How well do first-principles methods describe Mn11Ge8 (Pnma)?

### Net moment
| source | value | notes |
|---|---|---|
| r²SCAN | 1.717 μB/atom | calculated |
| measured | 0.029 μB | saturation moment per atom, Mn11Cr8 type, ferromagnetic state above 150 K |

### Density
| source | value | notes |
|---|---|---|
| r²SCAN | 7.35 g/cm³ | calculated |
| measured | 7.38 g/cm³ | orthorhombic |
| measured | 7.39 g/cm³ | orthorhombic, X-ray |